* B3Fe2Ru [R32]: DFT (PBEsol) c33 677.4 GPa, c44 196.3 GPa, Hill-averaged Poisson ratio 0.261, longitudinal sound speed in the polycrystalline material 8.406 km/s, speed of sound (shear waves, polycrystal) 4.782 km/s, θ_D from elastic constants 770.8 K
* C3P2Ta5 [R-3m]: optB88-vdW (remark: doubtful: it includes the strain energy of another functional's geometry) ΔE_f -0.74 eV per atom
* Ge4MoTaV4Zr2 [I4mm], cell parameters taken from Zr2Ti4TaMoGe4: r2SCAN meta-GGA average DOS within approximately ±0.4 eV of the Fermi level 0.544 states/eV per atom, Voigt–Reuss–Hill shear modulus 65.46 GPa, modulus of elasticity (Hill average) 168.9 GPa, c11 305.6 GPa, c12 26.62 GPa, c13 69.51 GPa
* AsCu2NaSe4 [P-42m]: HSE06 hybrid DFT calculated VBM–CBM gap 0.00 eV
* La2Ag3Al4Ge [P-4m2]: mBEEF average DOS within approximately ±0.2 eV of the Fermi level 0.393 states/eV per atom
* In4NiPd5 [C2/m]: DFT (PBEsol) lowest ω_opt(Γ) (< 0 if imaginary) 24.20 cm^-1
* C11H6ClO3P [P-1], at 1.5 GPa: PBE0 calculated VBM–CBM gap 3.95 eV
* Ni3PtSi4 [Cmc21]: r2SCAN meta-GGA average DOS within approximately ±0.4 eV of the Fermi level 0.274 states/eV per atom